Simulation summary

formula; symmetry; case; method; CBM effective mass [m_0]; experiment
wurtzite ZnSe; P63mc; -; optB88-vdW; 0.09; ZnSe (phase not stated): electron mass 0.17 m_e (300 K, zincblende and wurtzite not distinguished)
InS; Pnnm; under uniaxial strain of +1% in the [001] direction; HSE06; 0.48; unstrained InS (orthorhombic, Pnnm): electron mass 0.4 m_e